DFT (PBEsol) predicts that ordered RbCdBr2.5Cl0.5 (space group P4/m) has a net magnetization of 0.00 Bohr magnetons per atom.
r²SCAN+rVV10 predicts that LiSbSe2 (space group P-3m1) has a net magnetization of 0.00 Bohr magnetons per atom.
DFT (r2SCAN) gives La2Hf2Ta2N5 (space group P-3m1) a net magnetization of 0.00 Bohr magnetons per atom.
hybrid DFT (HSE06) predicts that perovskite KMgF3 (space group Pm-3m) has a heat of formation of -3.42 eV atom⁻¹.
r²SCAN+U predicts that vanadyl difluoride (space group Cc) has a mass per unit volume of 3.46 g cm⁻³ and a formation energy with respect to competing phases of 15 meV per atom. Measurements on VOF2 (phase not stated) find a density of 3.396 g/cm³ (293 K, pycnometry).
hybrid DFT (HSE06) predicts that dilithium molybdate (space group C2/c) has a calculated minimum direct band gap of 5.87 eV.
DFT (r2SCAN) predicts that Cs4Pu3O12 (space group I4/mmm) has a net magnetization of 0.00 Bohr magnetons per atom.
r²SCANh gives LuOI (space group P4/nmm) a calculated band gap Eg of 4.27 eV.
DFT (r2SCAN) predicts that La2Sb (space group I4/mmm) has a net magnetization of 0.29 Bohr magnetons per atom.
DFT (PBE) predicts that U4Si3 (space group C2/m) has a volume per atom of 18.3 Å³ per atom.
r²SCAN+rVV10 predicts that Zr2Te3Cl4 (space group Cm) has a mass per unit volume of 4.28 g cm⁻³, a formation energy with respect to competing phases of 143 meV per atom and a cohesive energy (E_coh) of 4.17 eV atom⁻¹.
r²SCAN+rVV10 gives iron(III) chloride (space group P63/mcm) a largest local moment of 3.93 μ_B, a saturation magnetic polarisation Js of 0.00 T and an energy of the lowest non-ferromagnetic order relative to the ferromagnetic state of -34 meV per magnetic atom. Measurements on FeCl3 (rhombohedral) find an ordered moment of 4.3 μB (for Fe, neutron diffraction).
DFT (r2SCAN) gives CaCu2Ga2 (space group I4/mmm) a heat of formation of -0.33 eV atom⁻¹.
DFT (r2SCAN) predicts that Sc2TiFeIr4B2 (space group P4/mbm) (remark: the magnetic order is undecided) has a net magnetization of 0.00 Bohr magnetons per atom.
DFT (r2SCAN) predicts that CsLu2BiO6 (space group C2/m) has a mass per unit volume of 6.19 g cm⁻³, a formation energy with respect to competing phases of 87 meV per atom and a cohesive energy (E_coh) of 5.33 eV atom⁻¹.
hybrid DFT (HSE06) gives NaAgMnTe2 (space group P3m1) a calculated minimum direct band gap of 1.73 eV.